Calculated properties

## zinc-blende AlP (F-43m), (110) surface, 5.8 Å film
PBE+D3(BJ) results
valence band maximum below the vacuum level: 5.46 eV

## AlTaCSi (R3m), (11-20) surface plane, 6.1 Å film
PET-OMat-S (machine-learned potential) results
surface energy γ: 1.62 J/m^2